Calculated properties

Compound; System; Theory; Remark; Result
the reaction MoOBr* → MoBr* + O* on Si-terminated Mo3Si(110) precovered with 8.9 O per nm²; 1.35 nm² cell; rev-vdW-DF2; "this method missed its lab check on clean surfaces' barriers; the surface itself rearranges; the layer has a lower arrangement that the search missed; the layer rearranges into a higher form than its reference, and a lower one may exist"; activation barrier from the adsorbed reactant 0.74 eV
reaction Sc(N(CH3)2)3* → Sc(N(CH3)2)2* + N(CH3)2* on Sc/Si-terminated ScSi(010) (axes c < a < b); -; rev-vdW-DF2; this method missed its lab check; "activation barrier from the adsorbed reactant 0.94 eV; energy of the transition state relative to the gas-phase reactant -2.89 eV"
reaction Ru(Me-amd)2(CO)2* → Ru(Me-amd)2(CO)* + CO* on Ru(0001) precovered with 5.0 H per nm²; 1.59 nm² cell, Me-amd: N,N'-dimethylacetamidinate; RPBE//rev-vdW-DF2; the search may have missed a lower arrangement of the layer; "activation barrier from the adsorbed reactant 0.26 eV; energy of the transition state relative to the gas-phase reactant -0.25 eV"
reaction Ni(tmeda)Cl* → Ni(tmeda)* + Cl* on Ni(111); tmeda: tetramethylethylenediamine; r2SCAN+rVV10//rev-vdW-DF2; the same calculation in rev-vdW-DF2 missed its lab check; activation barrier from the adsorbed reactant 0.09 eV